Simulation summary

compound, space group, system, functional, remark, result
clean Mo(110), -, "Si atom (bonded to 2 H and 2 N, and to 2 Mo of the surface) of intact adsorbed SiH2(NMe2)2, adsorbed at an areal density of 0.89/nm²", PBEsol ΔSCF on r2SCAN+rVV10 geometries, "its lab check passed, but had no case like this", "Si 2p3/2 BE (vs. E_F, one-point calibration to experiment) 100.54 eV"
3C-silicon carbide, -, "C-N pair (CSi–NC), 3C polytype, charge +1, C3v symmetry, atom: the defect's C, with 3 C as neighbours", r²SCAN, -, largest wavenumber from the one-atom partial Hessian (rest of the lattice frozen) 821 1/cm; second-highest vibrational wavenumber from the single-atom partial Hessian (all other atoms frozen) 814 1/cm; Einstein wavenumber along the softest principal axis (all other atoms fixed) 634 1/cm
amorphous SiO2 surface with OH at an areal density of 4.1 nm⁻², -, "N atom (in C2H6NZr; bonded to 2 C and Zr) of the adsorbed product of the step O-H* + (O)2Zr(NMe2)2* → (O)3Zr(NMe2)* + HNMe2 (earlier: Zr(NMe2)4 binds at O-H and loses NMe2 as HNMe2, then the grafted group loses NMe2 as HNMe2 to another O-H), adsorbed at an areal density of 0.69/nm²", HSE06 ΔSCF on r2SCAN+rVV10 geometries, "its lab check passed, but had no case like this; one small patch, and a learned potential made the glass; the surface is metastable, as it has a lower form; the product may have lower forms", "N 1s core ionization energy (relative to the vacuum level of the surface with no adsorbate, calibrated using one experimental peak) 403.94 eV"
zircon-type hafnium silicate, -, "B-Ti pair (BSi–TiHf), charge -1, C2v symmetry, local vibrational mode: the 3rd highest of 4, in a phonon gap", r²SCAN, -, fraction of the mode's kinetic energy localized on the defect's B atom 0.65; proportion of the vibrational mode's kinetic energy carried by an O neighbour 1.52 Å away from the B of the defect (greater share of 2 such neighbours) 0.07; fraction of the mode's kinetic energy on an O atom 1.52 Å from the defect's B (smaller fraction of 2 such atoms) 0.07; proportion of the vibrational mode's kinetic energy carried by an O neighbour 1.48 Å away from the B of the defect (greater share of 2 such neighbours) 0.03; fraction of the mode's kinetic energy on an O atom 1.48 Å from the defect's B (smaller fraction of 2 such atoms) 0.03; mode KE fraction on one nearby Ti 0.02
Ti-on-Al substitutional defect near the amorphous Al2O3/amorphous InGaZnO4 heterointerface, -, "0.5 Å into the amorphous Al2O3 from interface 2, at a site bonded to 4 O, Fermi level at the VBM of amorphous InGaZnO4, against hcp Ti and fcc Al", r²SCAN, one site in one model; not checked against measurements, defect formation energy E_f for q = +1 -1.90 eV
antimonselite (antimony selenide), -, As interstitial (As_{i}), HSE06, a lower state may be missing; a charge may not be stable; a further charge may be stable; this method missed its lab check, q_min (lowest stable charge state) -3 e
gas-phase dissociative ionization e⁻ + PdF(hfac) → Pd(hfac) + F⁺ + 2 e⁻, -, hfac: hexafluoroacetylacetonato, B2GP-PLYP-D3(BJ)//ωB97X-D3(BJ), not checked against measurements, "E_th (thermochemical, 0 K) 20.45 eV"
sinoite (disilicon dinitride oxide), -, "Si-site P (PSi), N↑ − N↓ equivalent to 0 μB at q = +1 and 1 μB at q = 0", HSE06, "one charge is never the lowest (negative U); such barriers missed their lab check, and real ones can be far lower", "classical h⁺ capture barrier (CCD curve crossing, q_initial = 0) 0.97 eV"
monoclinic hafnium oxide, P21/c, "F-La pair (FO–LaHf), charge +1, spin 1/2, on the O site with 3 Hf at a mean 2.08 Å, about C1 symmetry, nucleus: Hf with 7 O at 2.02 to 2.28 Å, 3.92 Å from the atom with the most spin", r2SCAN on HSE06 geometries, the isotropic part lacks core polarization, isotropic hyperfine coupling constant of ¹⁷⁷Hf 1.55 MHz; ¹⁷⁷Hf anisotropic hyperfine parameter b (A∥ = a + 2b) 3.33 MHz
α-AlF3(01-12) at its fivefold-coordinated site, -, "ligand transfer F* + TiCl4 → Cl* + TiFCl3, which hands Cl to a top Al atom (originally bonded to 5 F; already with 1 Cl in place of as many F), 1.92 nm² slab cell", RPBE//r2SCAN+rVV10, r2SCAN+rVV10 missed its lab check on barriers; no saddle was found; other bonds change too; the barrier may be largely the molecule's release from another site; the ligand ends on another atom, intrinsic barrier from the adsorbed state 0.10 eV
amorphous La2Hf2O7 network, -, "reaction La-O + HF → La-F + H-O of one molecule with one La-O bond, after reaction at a representative 2.4 Å La–O bond, attacked La with 7 O neighbours, leaving O with 1 Hf and 2 La at 100°, 106° to the bond", r2SCAN+rVV10, a learned potential made the glass; other bonds change too; the molecule falls apart with no barrier; the attacked bond doesn't fully break, distance between the attacked La and the leaving O 2.52 angstrom; separation between the La under attack and the incoming molecule's F 2.42 angstrom; distance between the attacking molecule's fluorine and the transferring hydrogen 2.54 angstrom; distance between the leaving-group oxygen and the transferring hydrogen 1.04 angstrom
clean α-Al2O3(0001) surface, -, "ordered monolayer of the carboxylic acid C8H8O2 (R-COOH → RCOO* + H*, R = benzyl, H* on a surface anion), Γ = 2.56 molecules nm⁻², 1/cell", optB88-vdW on rev-vdW-DF2 geometries, not checked against measurements, grafting energy per molecule from the vapour onto the ungrafted surface (favourable when negative) -3.17 eV